1. Cd3Hg3S2Se4 (P3m1): PBEsol (remark: without LO-TO splitting) highest-frequency Γ mode without LO–TO splitting 270 cm-1
2. ordered Rb2S0.5Se0.5 (P4/mmm): HSE03+SOC (remark: without LO-TO splitting) highest-frequency Γ mode without LO–TO splitting 155 cm-1
3. Ga5AlP4As2 (P3m1), under uniaxial strain of -2% in the [11-20] direction: r2SCAN (remark: without LO-TO splitting) highest-frequency Γ mode without LO–TO splitting 465 cm-1
4. Mo2RhCu (P4/mmm): PET-OMAD-S (machine-learned potential) (remark: without LO-TO splitting) highest-frequency Γ mode without LO–TO splitting 224 cm-1
5. Mg2HgZnTe4 (magnesium mercury zinc telluride) (Pmm2), lattice fixed to that of Cd2HgZnTe4: PBEsol (remark: without LO-TO splitting) highest-frequency Γ mode without LO–TO splitting 257 cm-1
6. RhIn2 (P4/mmm), on the lattice of CoIn2: r2SCAN (remark: without LO-TO splitting) highest-frequency Γ mode without LO–TO splitting 262 cm-1
7. BeZn2S3 (beryllium zinc sulfide) (Imm2), at 9 gigapascals: r2SCAN+D3(BJ)-ATM (remark: without LO-TO splitting) highest-frequency Γ mode without LO–TO splitting 617 cm-1
8. BeCd3Se4 (I-42m): PET-OMAD-S (machine-learned potential) (remark: without LO-TO splitting) highest-frequency Γ mode without LO–TO splitting 454 cm-1
9. intermetallic ZrNiZnAl (P-3m1): PET-OMat-S (machine-learned potential) (remark: without LO-TO splitting) highest-frequency Γ mode without LO–TO splitting 309 cm-1
10. intermetallic Rh4Ni (I4/m), at 5 gigapascals: HSE06 (remark: without LO-TO splitting) highest-frequency Γ mode without LO–TO splitting 233 cm-1
11. thallium fluoride (P4/nmm), at 2 gigapascals: LDA (remark: without LO-TO splitting) highest-frequency Γ mode without LO–TO splitting 249 cm-1
12. RhCuAl2 (P4/mmm): MACE-MPA-0 (machine-learned potential) (remark: without LO-TO splitting) highest-frequency Γ mode without LO–TO splitting 316 cm-1
13. Bi2O2Se (I4/mmm), -1.5% biaxial strain in the (110) plane: r2SCAN (remark: without LO-TO splitting) highest-frequency Γ mode without LO–TO splitting 459 cm-1
14. In3Ga2As4Sb (R3m): optPBE-vdW (remark: without LO-TO splitting) highest-frequency Γ mode without LO–TO splitting 238 cm-1
15. ZrTeHI (R3m): BEEF-vdW (remark: without LO-TO splitting) highest-frequency Γ mode without LO–TO splitting 887 cm-1
16. intermetallic RuAl2 (I4/mmm): PET-OMAD-S (machine-learned potential) (remark: without LO-TO splitting) highest-frequency Γ mode without LO–TO splitting 429 cm-1